- PtS₂ in Pbca, isolated sheet, 1 layer: sX-LDA electron affinity 3.76 eV
- ordered InP₀.₂As₀.₈ in Imm2, (100) surface plane, 8.5 Å film: GGA-PBEsol electron affinity 4.05 eV
- Mg₂Pb₃S₃Se₂ in R3̄m, (112̄0) surface plane, 6.0 Å film: rSCAN electron affinity 4.28 eV
- CaPS₃, neutral P monovacancy (V_P) in a sheet, 40-atom cell: r²SCAN (remark: doubtful) electron affinity 3.86 eV
- In₄AlGa₃S₆Se₂, isolated sheet: PBEsol+D3 (remark: doubtful) electron affinity 4.12 eV
- RhAsS in Pca2₁, (010) surface plane, 11.5 Å film: r²SCAN electron affinity 4.64 eV
- CdHg₂Zn₂S₅ in R3m, (112̄0) surface plane, 6.0 Å film: r²SCAN electron affinity 4.23 eV
- Cu₂InGaSe₂Te₂ in C2, (100) surface plane, 11.8 Å film: GGA-PBEsol electron affinity 3.93 eV